## In2BiSbSe4 [C2/m]
PBEsol results
mean distance from Se to its 6 nearest neighbours: 2.987 Å

## SnGeSe2 [Cm]
PBE results
mean distance from Se to its 6 nearest neighbours: 2.966 Å

## Pb3CdSe4 [#12]
r2SCAN results
mean distance from Se to its 6 nearest neighbours: 3.033 Å